DFT results

cuprous chromite [#12], +1% biaxial (001) strain at constant perpendicular cell length | PBEsol | average nearest-neighbour interatomic distance: 1.880 angstrom | shortest Cr–neighbor distance in the first coordination shell: 1.981 angstrom | distance from chromium to the furthest atom in its first coordination sphere: 1.984 angstrom